| Crystal | Symmetry | System | Functional | d_min(Cd–F), q = -2 [Å] | off-centre displacement of the Cd atom at charge -2 [Å] |
|---|---|---|---|---|---|
| CaF2 | Fm-3m | Cd on Ca's site | r2SCAN | 2.76 | 0.06 |